Calculated properties

Task: estimate the rev-vdW-DF2 result for the AlH–H bond-breaking step AlH₂* → AlH* + H* on Al-terminated D023-ZrAl₃(110) (remark: this method puts whole depositions too far uphill).
Answer: ΔE_r (each adsorbed species calculated separately) 0.02 eV

Task: estimate the rev-vdW-DF2 result for the surface reaction Ir(CH₂CHCH₂)₂* + H* ⟶ Ir(CH₂CHCH₂)* + CH₃CHCH₂* on the Ir(100) slab (remark: this method puts whole depositions too far uphill).
Answer: ΔE_r (each adsorbed species calculated separately) 0.31 eV

Task: estimate the rev-vdW-DF2 result for the decomposition of CH₃CH₂OH* to CH₃CH₂O* + H* over Rh(111) in the presence of coadsorbed cyclopentadienyl (Cp) at 1.9 nm⁻² (slab cell with a surface area of 1.57 nm²) (remark: not checked against measurements).
Answer: ΔE_r (each adsorbed species calculated separately) -0.18 eV

Task: estimate the r²SCAN+rVV10//rev-vdW-DF2 result for AlH₃Cl* + Cu* → AlH₂Cl* + CuH* on η2-CuAl(001) (axes b < c < a) with mixed Al/Cu termination (remark: this method puts whole depositions too far uphill).
Answer: ΔE_r (each adsorbed species calculated separately) -0.38 eV

Q: What does r²SCAN+rVV10//rev-vdW-DF2 give for CH₃CH₂I* dissociation to C₂H₅* + I* on O/Ru(0001) with 9.8 O atoms/nm² (slab cell with a surface area of 1.02 nm²) (remark: not checked against measurements; the layer rearranges into a higher form than its reference, and a lower one may exist)?
A: The ΔE_r (each adsorbed species calculated separately) is -0.86 eV.

Task: estimate the r²SCAN+rVV10 result for the reaction O-H* + O-B(OiPr)2* → (O)2B(OiPr)* + iPrOH (later ligand exchange; following O-H* + B(OiPr)3 → O-B(OiPr)2* + iPrOH; the grafted B is bonded to one O of the surface) on OH-covered a-SiO₂ with 4.1 OH sites per nm² (A_cell = 1.45 nm²) (remark: not checked against measurements; one patch of a glass that a learned potential made).
Answer: energy of reaction including desorption of the gaseous product 1.09 eV, energy of reaction to the separated products at the best site found 1.03 eV, energy of reaction to the adsorbed products, without desorption 0.59 eV and ΔE_des (gaseous product) 0.49 eV